Formula  System  Functional  Remark  Result
a free-standing (111) film of 5 cation layers cut from polar orthorhombic (Pca21) ZrO2  polar axis c, at +3% biaxial strain, with 1 × (OH⁻ added on the positive face and H⁺ added on the negative face) per 49 Å² cell  LDA on r2SCAN+rVV10 geometries  not checked against measurements; sensitive to the arrangement of H  E$_{vac}$(P+ face) − E$_{vac}$(P− face) 0.73 eV
free-standing (111) slab of polar orthorhombic (Pca21) Hf$_{0.5}$Zr$_{0.5}$O$_{2}$ with 5 cation layers  polar axis c, Hf and Zr in alternate planes, at +3% biaxial strain, with 1 × (OH⁻ added on the positive face and H⁺ added on the negative face) per 48 Å² cell  PBEsol on r2SCAN+rVV10 geometries  not checked against measurements; sensitive to the arrangement of H  E$_{vac}$(P+ face) − E$_{vac}$(P− face) 0.86 eV
free-standing (111) slab of polar orthorhombic (Pca21) HfO$_{2}$ with 5 cation layers  polar c axis, coverage of 3 NH$_{3}$ per 45 Å² on each face  r2SCAN+rVV10  not checked against measurements; sensitive to the arrangement of H  E$_{vac}$(P+ face) − E$_{vac}$(P− face) -1.60 eV; ionisation potential shift relative to the clean slab (measured from the bulk valence band maximum, averaged over the two faces) -2.78 eV